Simulation summary

rSCAN predicts that a 2D slab of Ge2Sb2Se5 (P-3m1) (2-layer stack) has an IP of 5.07 eV.
DFT-PBE predicts that ScVSi2 (Pmn21) has an atomic volume of 15.5 Å^3/atom.
DFT-r2SCAN predicts that Nb4W2Ta3Mo (Amm2) has an atomic volume of 17.3 Å^3/atom.
DFT (LDA) predicts that a neutral missing selenium atom in CdHgSSe (R3m) (28-atom cell, chemical potentials of the pure elements) has a defect formation enthalpy ΔHf of 1.45 eV.
DFT-PBEsol predicts that MoC (P63/mmc) has a density of states N(E) averaged over approximately EF ± 0.4 eV of 0.356 states/eV per atom.
DFT (LDA) gives B2 FeRh (110) (Pm-3m) (6.3 Å thick) a density of states N(E) averaged over approximately EF ± 0.2 eV of 1.142 states/eV per atom, a spin polarisation of the electronic states near the Fermi level of -32.63 % and a maximum local spin moment of 3.105 μ_B.
rev-vdW-DF2 predicts that a 2D slab of α-SnSe (Pnma) (2-layer stack) (remark: doubtful) has a cleavage energy Ecl of 0.49 J m-2.
LAK gives CaMgRb2F6 (Fm-3m) an electron effective mass m* of 0.48 m₀.
r2SCAN+D3(BJ)-ATM predicts that a neutral missing oxygen atom (site 3 of 8) in HfTiZr2Si4O16 (C2) (24-atom cell, chemical potentials of the pure elements) has a defect formation enthalpy ΔHf of 6.13 eV.
HSE06@PBE gives Cs2Au2Br3Cl3 (110) (Fmm2) (12.0 Å thick) (remark: doubtful: the k-mesh, or the interpolation on it, may be too coarse) an EA of 5.24 eV.
DFT-r2SCAN predicts that B1 PbSe (001) (15.5 Å thick) has an E_surf of 0.24 J m-2.
DFT-PBE gives a (001)-cut slab of NiH (≈9 Å thick, Ni → V substitution at the outermost Ni sites) a calculated band-gap energy of 0.00 eV.